Crystal & Space group & System & Functional & Remark & Lowest optical phonon at the zone centre (negative if imaginary) [cm⁻¹] \\
\hline
rhombohedral Sb$_{2}$TeSe & R$\bar{3}$m, no. 166 & - & optB88-vdW & doubtful: it relaxed to a cell whose proportions differ from the given one's by over 8% & 78.28 \\
tetragonal SiGeO$_{4}$ & I4$_{1}$md, no. 109 & +2% strain along [001], no Poisson relaxation & PET-MAD-S 1.6 (machine-learned potential) & - & 213.2 \\
tetragonal Al$_{3}$Rh & P4/mmm, no. 123 & - & PET-OMat-S (machine-learned potential) & - & 63.27 \\
trigonal AuNaO$_{2}$ & P$\bar{3}$m1, no. 164 & - & MACE-MPA-0 (machine-learned potential) & - & -274.3 \\
rhombohedral InSc$_{4}$N$_{5}$ & R$\bar{3}$m, no. 166 & - & PET-MAD-S 1.6 (machine-learned potential) & - & 106.6 \\
monoclinic AlSc$_{2}$N$_{3}$ & C2/m, no. 12 & - & PET-OMat-S (machine-learned potential) & - & 105.7 \\
Zr2TiSiO8 & I-4 & - & rigid-ion Morse (force field) & - & 140.0 \\
AlMo & Cmmm & on the lattice of TiMo & MACE-MPA-0 (machine-learned potential) & - & -81.40 \\
hexagonal SnAlSr & P6$_{3}$/mmc, no. 194 & using the SrGaSn cell parameters & r²SCAN & - & 42.31 \\
tetragonal Zn$_{3}$HgS$_{4}$ & P$\bar{4}$m2, no. 115 & -2.4% equibiaxial strain in (001) & Stillinger-Weber (force field) & - & 55.19 \\
hexagonal Sc$_{2}$MgC$_{2}$ & P$\bar{6}$m2, no. 187 & -1% equibiaxial strain in (0001) & MACE-MPA-0 (machine-learned potential) & - & 50.07 \\
rhombohedral Hg$_{5}$S$_{3}$Se$_{2}$ & R3m, no. 160 & - & Stillinger-Weber (force field) & - & 28.75 \\